BEEF-vdW gives the point defect In_{Ru} in orthorhombic RuB2 (1/8 substitution) a density of states within about 0.4 eV of the Fermi level of 0.305 states/eV per atom.
MS-B86bl predicts that FeB4 in Pnnm has a density of states within about 0.4 eV of the Fermi level of 0.323 states/eV per atom.
HISS+SOC predicts that Bi3Sc6Te2S in C2/m has a density of states within about 0.4 eV of the Fermi level of 0.430 states/eV per atom and an energy of mixing from Sc2BiTe and Sc2BiS in the R-3m structure of 14.79 meV/atom.
DFT (PBEsol) gives a neutral Fe-on-Pt antisite in Fe3Co2PtNi6 in Pmm2 (48-atom cell) a density of states within about 0.4 eV of the Fermi level of 0.828 states/eV per atom, a spin polarisation near the Fermi level of -47.50 %, a net spin moment of the cell of 64.67 μB and a largest spin moment on one atom of 2.832 μB.
HSE12 predicts that the point defect Ge_{C} in In2Ni6C in P4/mmm (1/4 substitution) has a density of states within about 0.4 eV of the Fermi level of 0.386 states/eV per atom.
r2SCAN meta-GGA gives In8P7As in Pmmm a density of states within about 0.4 eV of the Fermi level of 0.425 states/eV per atom.
SOGGA gives the point defect Co_{Rh} in Ga2NiRhSr in I-4m2 (1/5 substitution) a density of states within about 0.4 eV of the Fermi level of 0.512 states/eV per atom.
DFT (PBEsol) predicts that Si substituting for Ge in TaGe in P213 (1 in 16) has a density of states within about 0.4 eV of the Fermi level of 0.380 states/eV per atom.